Computed values

crystal, space group, method, lightness (L*), a* (CIELAB colour), b* (CIELAB color), chroma in the CIE L*a*b* colour space
La2ZrPt4Ga3, No. 115, DFT (r2SCAN), 75, -3, 6, 7
V4Mo3Cr, No. 123, DFT (r2SCAN), 82, -2, 1, 3
YIr2, No. 194, DFT (r2SCAN), 83, 0.00, 3, 3
ScIn2F6, P-1, DFT (r2SCAN), 67, -6, 15, 16
ScCuAs2, I4/mmm, DFT (r2SCAN), 78, -1, 2, 3
MgPd2ZnGa, No. 11, DFT (r2SCAN), 80, 3, 8, 9
NaCl-type LaBi, -, r2SCAN+rVV10, 68, -1, -1, 1
Ba3In2Sn4, No. 12, DFT (r2SCAN), 77, 0.00, -4, 4